Simulation summary

Crystal & Symmetry & System & Functional & Volume per atom [Å³ per atom] \\
\hline
Co9Ga8Ge2 & R-3m & no spin & r2SCAN meta-GGA & 12 \\
CuIn$_{3}$P$_{2}$Te$_{2}$ & P-4m2, tetragonal & - & r2SCAN meta-GGA & 28 \\